Computed values

formula & symmetry & system & method & surface formation energy [J m⁻²] \\
\hline
orthorhombic CdGa$_2$O$_4$ & Pnma, no. 62 & (100)-oriented surface & r²SCAN & 1.29 \\
rhombohedral LiSr$_2$Ni$_{16}$ & R3m, no. 160 & (10$\bar{1}$1)-oriented surface & r²SCAN & 1.51 \\
La2ZnO4 & Pnma & (101) surface & r²SCAN & 0.70 \\
hexagonal Y$_5$Pb$_3$ & P6$_3$/mcm, no. 193 & (0001)-oriented surface & r²SCAN & 0.97 \\